Computed values

Within LAK ΔSCF on r²SCAN geometries, an In atom (with a share of the trapped electrons; neighbours O at 2.11, 2.25, 2.31 and 2.43 Å; nearest metal In at 2.78 Å; 1.88 Å from the defect) at an O vacancy (charge 0; the missing O was bonded to 3 In; nearest metals In at 1.9 Å, In at 2.0 Å, In at 2.5 Å, Zn at 3.0 Å and Zn at 3.1 Å) in amorphous InZnO_x (In/Zn = 2/1) (remark: not checked against measurements; a learned potential made the glass) is found to have a core-level In 3d binding-energy shift (relative to its element's mean in the defect-free film) of -0.03 eV.

Within r²SCAN ΔSCF, an In atom (with a share of the trapped electrons; neighbours O at 2.13, 2.13 and 2.18 Å; nearest metal Ga at 2.60 Å; 2.73 Å from the defect) at interstitial H (charge -1; as a hydroxyl; nearest metals In at 2.7 Å, In at 2.7 Å, In at 2.7 Å, In at 2.8 Å and Ga at 3.1 Å) in amorphous indium gallium zinc oxide with an atomic ratio of In:Ga:Zn = 3:1:1 (remark: not checked against measurements; a learned potential made the glass; metals trap two of the electrons, and in HSE06 such forms are almost never as stable as charge +1; includes a lasting rearrangement of the glass; without the cell's charged background, about 0.2 eV higher per unit of positive charge) is found to have a core-level In 3d binding-energy shift (relative to its element's mean in the defect-free film) of 0.15 eV.

An In atom (neighbours O at 2.11, 2.12, 2.17, 2.24 and 2.39 Å; H at 1.81 Å; nearest metal In at 3.29 Å; 1.81 Å from the defect) at interstitial H (charge -1; as H on metal; nearest metals In at 1.8 Å, In at 2.1 Å, In at 2.8 Å, In at 3.1 Å and In at 3.2 Å) in amorphous InZnO_x (In/Zn = 5/1) was studied in r²SCAN ΔSCF (remark: not checked against measurements; a learned potential made the glass; usually not the lowest form at this charge; without the cell's charged background, about 0.2 eV higher per unit of positive charge), where its core-level In 3d binding-energy shift (relative to its element's mean in the defect-free film) equals -0.38 eV.

An In atom (bonded to 5 O at 2.05 to 2.34 Å and 1 F at 2.32 Å; bonded to the added F; 3.3 Å into the amorphous In3GaZn2O8 from the interface) at an O vacancy with added F (charge +1; 2.8 Å into the amorphous In3GaZn2O8 from the interface) in a stack of amorphous HfO2 on amorphous In3GaZn2O8 was studied in HSE06 ΔSCF (remark: atoms' shifts narrowly missed their lab check; one small model of the interface), where its core-level In 3d binding-energy shift (relative to the same atom without the defect) equals 0.42 eV.

Within LAK ΔSCF on r²SCAN geometries, an In atom (with a share of the trapped electrons; neighbours O at 2.15, 2.25, 2.27 and 2.55 Å; nearest metal Zn at 2.73 Å; 1.64 Å from the defect) at an O vacancy with one H 3.6 Å away (charge -1; as H on metal; the missing O was bonded to 4 Zn; the metals nearest to the vacant site are Zn at 1.6 Å, In at 1.6 Å, Zn at 1.9 Å, Zn at 3.3 Å and Zn at 3.5 Å) in amorphous indium gallium zinc oxide with an atomic ratio of In:Ga:Zn = 1:3:6 (remark: not checked against measurements; a learned potential made the glass; metals trap two of the electrons, and in HSE06 such forms are almost never as stable as charge +1; without the cell's charged background, about 0.2 eV higher per unit of positive charge) is found to have a core-level In 3d binding-energy shift (relative to its element's mean in the defect-free film) of -0.13 eV.

Within LAK ΔSCF on r²SCAN geometries, an In atom (neighbours O at 2.07, 2.17, 2.18 and 2.28 Å; H at 1.75 Å; nearest metal Ga at 3.22 Å; 1.75 Å from the defect) at interstitial H (charge -1; as H on metal; nearest metals In at 1.8 Å, Ga at 2.5 Å, Zn at 2.7 Å, In at 3.0 Å and Ga at 3.1 Å) in amorphous indium gallium zinc oxide with an atomic ratio of In:Ga:Zn = 3:2:1 (remark: not checked against measurements; a learned potential made the glass; usually not the lowest form at this charge; without the cell's charged background, about 0.2 eV higher per unit of positive charge) is found to have a core-level In 3d binding-energy shift (relative to its element's mean in the defect-free film) of -0.25 eV.

An In atom (bonded to 3 O at 2.00 to 2.27 Å and 1 N at 2.09 Å; bonded to the added N; 0.1 Å into the amorphous SiO2 from the interface) at an O vacancy with added N (charge -1; 1.3 Å into the amorphous InGaZnO4 from the interface) in a stack of SiO₂ on InGaZnO₄ (both amorphous) was studied in PBEsol ΔSCF on HSE06 geometries (remark: atoms' shifts narrowly missed their lab check; one small model of the interface), where its core-level In 3d binding-energy shift (relative to the same atom without the defect) equals -0.45 eV, its initial-state part of the In 3d shift (relative to the same atom without the defect) equals -0.29 eV and its final-state (screening) part of the In 3d shift (relative to the same atom without the defect) equals -0.16 eV.

An In atom (with a share of the trapped electrons; neighbours O at 2.17 and 2.18 Å; nearest metal In at 3.08 Å; 2.49 Å from the defect) at an O vacancy holding one H (charge -1; as H on metal; the missing O was bonded to 2 In and 1 Ga; nearest metals Ga at 1.6 Å, In at 2.4 Å, In at 2.5 Å, Ga at 3.2 Å and Ga at 3.4 Å) in amorphous In-Ga oxide (In:Ga = 1:2) was studied in HSE06 ΔSCF on r²SCAN geometries (remark: not checked against measurements; a learned potential made the glass; metals trap two of the electrons, and in HSE06 such forms are almost never as stable as charge +1; includes a lasting rearrangement of the glass; without the cell's charged background, about 0.2 eV higher per unit of positive charge), where its core-level In 3d binding-energy shift (relative to its element's mean in the defect-free film) equals -0.36 eV.

An In atom (with a share of the trapped electrons; neighbours O at 2.06, 2.15, 2.28 and 2.52 Å; nearest metal In at 2.83 Å; 3.98 Å from the defect) at interstitial H (charge -1; as a hydroxyl; nearest metals In at 2.6 Å, In at 2.7 Å, In at 2.9 Å, In at 3.2 Å and In at 3.2 Å) in In₂O₃ in the amorphous phase was studied in LAK ΔSCF on r²SCAN geometries (remark: not checked against measurements; a learned potential made the glass; metals trap two of the electrons, and in HSE06 such forms are almost never as stable as charge +1; includes a lasting rearrangement of the glass; without the cell's charged background, about 0.2 eV higher per unit of positive charge), where its core-level In 3d binding-energy shift (relative to its element's mean in the defect-free film) equals -0.11 eV.

An In atom (with a share of the trapped electrons; neighbours O at 2.18, 2.21, 2.24 and 2.34 Å; nearest metal Zn at 2.72 Å; 3.32 Å from the defect) at interstitial H (charge -1; as a hydroxyl; nearest metals Zn at 2.5 Å, Zn at 2.6 Å, Zn at 2.7 Å, In at 2.9 Å and Zn at 3.2 Å) in amorphous In-Zn oxide (In:Zn = 1:1) was studied in HSE06 ΔSCF on r²SCAN geometries (remark: not checked against measurements; a learned potential made the glass; it may ionize in a larger cell; metals trap two of the electrons, and in HSE06 such forms are almost never as stable as charge +1; without the cell's charged background, about 0.2 eV higher per unit of positive charge), where its core-level In 3d binding-energy shift (relative to its element's mean in the defect-free film) equals -0.62 eV.

An In atom (neighbours O at 2.08, 2.11, 2.16, 2.25 and 2.26 Å; nearest metal Ga at 3.14 Å) in amorphous InGaO_x (In/Ga = 1/5) (defect-free quenched configuration #3) was studied in r²SCAN ΔSCF (remark: not checked against measurements; a learned potential made the glass), where its core-level In 3d binding-energy shift (relative to its element's mean in the defect-free film) equals 0.21 eV.

Within HSE06 ΔSCF on r²SCAN geometries, an In atom (with a share of the trapped electrons; neighbours O at 2.14, 2.31, 2.31 and 2.45 Å; nearest metal In at 2.91 Å; 4.28 Å from the defect) at interstitial H (charge -1; as a hydroxyl; nearest metals Ga at 2.7 Å, Ga at 2.7 Å, In at 2.8 Å, In at 2.8 Å and Ga at 3.2 Å) in amorphous InGaO_x (In/Ga = 3/1) (remark: not checked against measurements; a learned potential made the glass; metals trap two of the electrons, and in HSE06 such forms are almost never as stable as charge +1; includes a lasting rearrangement of the glass; without the cell's charged background, about 0.2 eV higher per unit of positive charge) is found to have a core-level In 3d binding-energy shift (relative to its element's mean in the defect-free film) of -0.17 eV.

Within LAK ΔSCF on r²SCAN geometries, an In atom (with a share of the trapped electrons; neighbours O at 2.13, 2.21, 2.28 and 2.31 Å; nearest metal Ga at 2.60 Å; 1.92 Å from the defect) at an O vacancy with one H 3.2 Å away (charge -1; as H on metal; the missing O was bonded to 2 In, 1 Ga and 1 Zn; the metals nearest to the vacant site are Ga at 1.5 Å, In at 1.9 Å, In at 2.1 Å, Ga at 3.7 Å and In at 3.8 Å) in amorphous indium gallium zinc oxide with an atomic ratio of In:Ga:Zn = 4:1:1 (remark: not checked against measurements; a learned potential made the glass; it may ionize in a larger cell; metals trap two of the electrons, and in HSE06 such forms are almost never as stable as charge +1; includes a lasting rearrangement of the glass; without the cell's charged background, about 0.2 eV higher per unit of positive charge) is found to have a core-level In 3d binding-energy shift (relative to its element's mean in the defect-free film) of -0.18 eV.

Within LAK ΔSCF on r²SCAN geometries, a metal with a share of the trapped electrons at an O vacancy (charge 0) in amorphous indium gallium zinc oxide with an atomic ratio of In:Ga:Zn = 4:2:3 (remark: not checked against measurements; a learned potential made the glass; some sites may ionize in a larger cell; some sites include a lasting rearrangement of the glass) is found to have a core-level In 3d binding-energy shift (relative to its element's mean in the defect-free film, mean over 24 sites where that is In) of -0.34 eV, a core-level In 3d binding-energy shift (relative to its element's mean in the defect-free film, lowest of 24 sites where that is In) of -0.91 eV, a core-level In 3d binding-energy shift (relative to its element's mean in the defect-free film, highest of 24 sites where that is In) of 0.06 eV, a scatter (1σ) of the core-level In 3d binding-energy shift (over 24 sites where that is In) of 0.25 eV, a core-level In 3d binding-energy shift (relative to its element's mean in the defect-free film, mean over the 4 sites where it's bonded to 3 O) of -0.22 eV and a core-level In 3d binding-energy shift (relative to its element's mean in the defect-free film, mean over the 13 sites where it's bonded to 4 O) of -0.34 eV.

Within LAK ΔSCF on r²SCAN geometries, an In atom (neighbours O at 2.07, 2.14, 2.19 and 2.24 Å; H at 1.89 Å; nearest metal Zn at 2.99 Å; 1.89 Å from the defect) at an O vacancy holding two H (charge +2; as one H on metal and a hydroxyl; the missing O was bonded to 4 In; nearest metals In at 2.2 Å, In at 2.2 Å, In at 2.5 Å, Zn at 3.0 Å and In at 3.1 Å) in amorphous indium gallium zinc oxide with an atomic ratio of In:Ga:Zn = 2:1:3 (remark: not checked against measurements; a learned potential made the glass; includes a lasting rearrangement of the glass; without the cell's charged background, about 0.2 eV higher per unit of positive charge) is found to have a core-level In 3d binding-energy shift (relative to its element's mean in the defect-free film) of 0.14 eV.

An In atom (with a share of the trapped electrons; neighbours O at 2.09, 2.16, 2.31 and 2.54 Å; nearest metal In at 2.83 Å; 4.63 Å from the defect) at interstitial H (charge -1; as a hydroxyl; nearest metals In at 2.6 Å, Ga at 2.6 Å, In at 2.7 Å, Ga at 2.8 Å and In at 2.8 Å) in amorphous indium gallium zinc oxide with an atomic ratio of In:Ga:Zn = 2:3:1 was studied in LAK ΔSCF on r²SCAN geometries (remark: not checked against measurements; a learned potential made the glass; metals trap two of the electrons, and in HSE06 such forms are almost never as stable as charge +1; includes a lasting rearrangement of the glass; without the cell's charged background, about 0.2 eV higher per unit of positive charge), where its core-level In 3d binding-energy shift (relative to its element's mean in the defect-free film) equals -0.09 eV.

Within r²SCAN ΔSCF, an In atom (with a share of the trapped electrons; neighbours O at 2.05, 2.18 and 2.21 Å; nearest metal In at 2.90 Å; 2.69 Å from the defect) at an O vacancy holding one H (charge -1; as H on metal; the missing O was bonded to 1 In and 2 Zn; nearest metals Zn at 1.9 Å, Zn at 2.0 Å, In at 2.4 Å, In at 2.7 Å and Zn at 2.8 Å) in amorphous indium gallium zinc oxide with an atomic ratio of In:Ga:Zn = 5:1:6 (remark: not checked against measurements; a learned potential made the glass; metals trap two of the electrons, and in HSE06 such forms are almost never as stable as charge +1; without the cell's charged background, about 0.2 eV higher per unit of positive charge) is found to have a core-level In 3d binding-energy shift (relative to its element's mean in the defect-free film) of 0.20 eV.

An In atom (with a share of the trapped electrons; neighbours O at 2.09, 2.15, 2.29 and 2.33 Å; nearest metal In at 2.67 Å; 3.69 Å from the defect) at interstitial H (charge -1; as a hydroxyl; nearest metals Ga at 2.4 Å, Zn at 2.4 Å, In at 2.5 Å, In at 2.8 Å and Ga at 3.3 Å) in amorphous InGaZnO4 (cooled at 3 K/ps) was studied in LAK ΔSCF on r²SCAN geometries (remark: not checked against measurements; a learned potential made the glass; it may ionize in a larger cell; metals trap two of the electrons, and in HSE06 such forms are almost never as stable as charge +1; includes a lasting rearrangement of the glass; without the cell's charged background, about 0.2 eV higher per unit of positive charge), where its core-level In 3d binding-energy shift (relative to its element's mean in the defect-free film) equals -0.60 eV.

Within HSE06 ΔSCF on r²SCAN geometries, an In atom (with a share of the trapped electrons; neighbours O at 2.16, 2.19 and 2.21 Å; nearest metal Zn at 2.59 Å; 1.94 Å from the defect) at an O vacancy with one H 3.5 Å away (charge -1; as H on metal; the missing O was bonded to 1 In, 1 Ga and 1 Zn; the metals nearest to the vacant site are Zn at 1.7 Å, In at 1.9 Å, In at 2.4 Å, Zn at 3.3 Å and In at 3.4 Å) in amorphous indium gallium zinc oxide with an atomic ratio of In:Ga:Zn = 2:1:2 (remark: not checked against measurements; a learned potential made the glass; it may ionize in a larger cell; metals trap two of the electrons, and in HSE06 such forms are almost never as stable as charge +1; without the cell's charged background, about 0.2 eV higher per unit of positive charge) is found to have a core-level In 3d binding-energy shift (relative to its element's mean in the defect-free film) of -0.44 eV.

An In atom (neighbours O at 2.17, 2.17, 2.20, 2.21, 2.22 and 2.30 Å; nearest metal Ga at 3.09 Å) in amorphous InGaO_x (In/Ga = 1/1) (defect-free quenched configuration #8) was studied in HSE06 ΔSCF on r²SCAN geometries (remark: not checked against measurements; a learned potential made the glass), where its core-level In 3d binding-energy shift (relative to its element's mean in the defect-free film) equals -0.16 eV.

Within LAK ΔSCF on r²SCAN geometries, an In atom (with a share of the trapped electrons; neighbours O at 2.11, 2.12 and 2.12 Å; nearest metal In at 2.80 Å; 1.77 Å from the defect) at an O vacancy with one H 3.6 Å away (charge -1; as H on metal; the missing O was bonded to 2 In and 2 Zn; the metals nearest to the vacant site are In at 1.8 Å, In at 2.1 Å, Zn at 2.3 Å, Zn at 2.4 Å and In at 3.5 Å) in amorphous In-Ga-Zn oxide (In:Ga:Zn = 1:1:4) (remark: not checked against measurements; a learned potential made the glass; it may ionize in a larger cell; metals trap two of the electrons, and in HSE06 such forms are almost never as stable as charge +1; without the cell's charged background, about 0.2 eV higher per unit of positive charge) is found to have a core-level In 3d binding-energy shift (relative to its element's mean in the defect-free film) of -0.92 eV.

Within HSE06 ΔSCF on r²SCAN geometries, an In atom (neighbours O at 2.12, 2.13, 2.19, 2.28 and 2.35 Å; H at 1.90 Å; nearest metal In at 3.30 Å; 1.9 Å from the defect) at an O vacancy with one H 2.1 Å away (charge -1; as H on metal; the missing O was bonded to 3 In and 1 Zn; the metals nearest to the vacant site are In at 1.6 Å, In at 1.8 Å, Zn at 2.4 Å, In at 2.8 Å and In at 3.5 Å) in amorphous indium gallium zinc oxide with an atomic ratio of In:Ga:Zn = 10:1:1 (remark: not checked against measurements; a learned potential made the glass; it may ionize in a larger cell; metals trap two of the electrons, and in HSE06 such forms are almost never as stable as charge +1; without the cell's charged background, about 0.2 eV higher per unit of positive charge) is found to have a core-level In 3d binding-energy shift (relative to its element's mean in the defect-free film) of -0.40 eV.

Within LAK ΔSCF on r²SCAN geometries, the nearest metal to an H on metal at interstitial H (charge -1) in amorphous In-Ga-Zn oxide (In:Ga:Zn = 5:1:3) (remark: not checked against measurements; a learned potential made the glass; without the cell's charged background, about 0.2 eV higher per unit of positive charge; some sites include a lasting rearrangement of the glass; most sites probably have a lower form) is found to have a core-level In 3d binding-energy shift (relative to its element's mean in the defect-free film, mean over 13 sites where that is In) of -0.22 eV, a core-level In 3d binding-energy shift (relative to its element's mean in the defect-free film, lowest of 13 sites where that is In) of -0.54 eV, a core-level In 3d binding-energy shift (relative to its element's mean in the defect-free film, highest of 13 sites where that is In) of 0.07 eV, a core-level In 3d binding-energy shift (relative to its element's mean in the defect-free film, mean over the 3 sites where it's bonded to 4 O and 1 H) of -0.35 eV, a core-level In 3d binding-energy shift (relative to its element's mean in the defect-free film, mean over the 8 sites where it's bonded to 5 O and 1 H) of -0.16 eV and a core-level Zn 2p binding-energy shift (relative to its element's mean in the defect-free film, mean over 11 sites where that is Zn) of -0.07 eV.

An In atom (neighbours O at 2.07, 2.10, 2.12, 2.21 and 2.22 Å; nearest metal Zn at 3.15 Å) in amorphous indium gallium zinc oxide with an atomic ratio of In:Ga:Zn = 2:1:1 (defect-free quenched configuration #8) was studied in LAK ΔSCF on r²SCAN geometries (remark: not checked against measurements; a learned potential made the glass), where its core-level In 3d binding-energy shift (relative to its element's mean in the defect-free film) equals -0.08 eV.

An In atom (bonded to 6 O at 2.08 to 2.41 Å; 2.8 Å from the defect's centre; 0.7 Å into the amorphous InGaZnO4 from the interface) at an O vacancy with added N (charge +5; 1.9 Å into the amorphous InGaZnO4 from the interface) in a stack of amorphous Al2O3 on amorphous InGaZnO4 was studied in r²SCAN ΔSCF on HSE06 geometries (remark: atoms' shifts narrowly missed their lab check; one small model of the interface; includes a wider rearrangement of the stack; an unsure alignment; atoms move off their sites; the passivant doesn't stay bonded at the defect), where its core-level In 3d binding-energy shift (relative to the mean line inside the amorphous InGaZnO4 without the defect) equals 1.07 eV.

Within r²SCAN ΔSCF, an In atom (with a share of the trapped electrons; neighbours O at 2.08, 2.09, 2.14 and 2.14 Å; H at 1.98 Å; nearest metal Zn at 3.11 Å; 1.98 Å from the defect) at an O vacancy with one H 3.3 Å away (charge -1; as H on metal; the missing O was bonded to 3 In and 1 Zn; the metals nearest to the vacant site are In at 1.7 Å, In at 2.1 Å, In at 2.5 Å, In at 2.7 Å and Zn at 3.7 Å) in amorphous indium gallium zinc oxide with an atomic ratio of In:Ga:Zn = 3:1:2 (remark: not checked against measurements; a learned potential made the glass; it may ionize in a larger cell; metals trap two of the electrons, and in HSE06 such forms are almost never as stable as charge +1; without the cell's charged background, about 0.2 eV higher per unit of positive charge) is found to have a core-level In 3d binding-energy shift (relative to its element's mean in the defect-free film) of -0.42 eV.

Within r²SCAN ΔSCF on HSE06 geometries, an In atom (bonded to 6 O at 2.03 to 2.39 Å; 0.9 Å from the defect's centre; 2.3 Å into the amorphous InGa3Zn2O8 from the interface) at a Ga vacancy with added H (charge +1; spin moment 1 μB; 1.4 Å into the amorphous InGa3Zn2O8 from the interface) in a stack of HfO₂ on InGa₃Zn₂O₈ (both amorphous) (remark: atoms' shifts narrowly missed their lab check; one small model of the interface; the mean of any spin-split line; includes a wider rearrangement of the stack; atoms move off their sites; the passivant doesn't stay bonded at the defect) is found to have a core-level In 3d binding-energy shift (relative to the mean line inside the amorphous InGa3Zn2O8 without the defect) of 0.12 eV.

An In atom (with a share of the trapped electrons; neighbours O at 2.17, 2.24, 2.31, 2.40 and 2.61 Å; nearest metal Zn at 2.62 Å; 2.95 Å from the defect) at interstitial H (charge -1; as a hydroxyl; nearest metals Zn at 2.4 Å, Ga at 2.4 Å, In at 2.7 Å, Zn at 2.8 Å and Zn at 2.8 Å) in amorphous indium gallium zinc oxide with an atomic ratio of In:Ga:Zn = 1:3:2 was studied in HSE06 ΔSCF on r²SCAN geometries (remark: not checked against measurements; a learned potential made the glass; metals trap two of the electrons, and in HSE06 such forms are almost never as stable as charge +1; without the cell's charged background, about 0.2 eV higher per unit of positive charge), where its core-level In 3d binding-energy shift (relative to its element's mean in the defect-free film) equals -0.69 eV.